{"formula": "orthorhombic Sc2CuAuGa2", "sg": "Pmc2_1", "xc": "DFT-LDA", "remark": "doubtful: it includes the strain energy of another functional's geometry", "mixing energy relative to ScCuGa and ScAuGa in the Pnma structure [meV/atom]": 2.19}